Simulation summary

crystal  symmetry  system  functional  result
LuCuTe2  P3m1, no. 156  temperature: 600, bands: hse06, carriers: electrons, doping: 20  strained cells' levels (r2SCAN, without spin-orbit coupling)  conduction-band deformation potential 1.1 eV
NaScTe2  R-3m, no. 166  temperature: 600, bands: hse06, carriers: electrons, doping: 19  strained cells' levels (r2SCAN, without spin-orbit coupling)  conduction-band deformation potential 2.0 eV
RbScTe2  R-3m  -  strained cells' levels (r2SCAN, without spin-orbit coupling)  conduction-band deformation potential 1.9 eV
Ba3MgGeN4  Pnna, no. 52  -  strained cells' levels (r2SCAN, without spin-orbit coupling)  conduction-band deformation potential 1.7 eV
Cd4ZnTe5  I-4  temperature: 300, bands: hse06, carriers: electrons, doping: 19  strained cells' levels (r2SCAN, without spin-orbit coupling)  conduction-band deformation potential 5.6 eV
zinc-blende GaN  -  temperature: 300, bands: hse06, carriers: electrons, doping: 19  strained cells' levels (r2SCAN, without spin-orbit coupling)  conduction-band deformation potential 6.5 eV
ilmenite-type CaSnO3  -  temperature: 300, carriers: electrons, doping: 19  r²SCAN  conduction-band deformation potential 5.0 eV; electronic dielectric constant supplied to AMSET 3.6; total (electronic + ionic) dielectric constant passed to AMSET 10.1; effective polar-optical-phonon (POP) energy 67 meV; longitudinal elastic modulus (AMSET input) 222 GPa